Computed values

With HSE, we obtain for the point defect V_S⁰ (site 1 of 2) in Y₆BiAs₂S₃ (P-1, no. 2) (36-atom host supercell) a D(E) averaged from about 0.4 eV below to about 0.4 eV above EF of 0.299 states/eV per atom. With r2SCAN+SOC, we obtain for In substituting for Pd in Zr2Pd2Cu2GaAl (P-4m2) (25% In) a D(E) averaged from about 0.4 eV below to about 0.4 eV above EF of 0.313 states/eV per atom. Calculations on ordered AlTe₀.₂₅S₀.₇₅ (Pm-3m, no. 221) with GGA-PBEsol yield a D(E) averaged from about 0.4 eV below to about 0.4 eV above EF of 0.350 states/eV per atom and a maximum zone-centre phonon frequency ω_max of the modelled cell of 349.8 cm-1. Calculations on Sr5Al6 (P-6m2) with LDA yield a D(E) averaged from about 0.4 eV below to about 0.4 eV above EF of 0.622 states/eV per atom.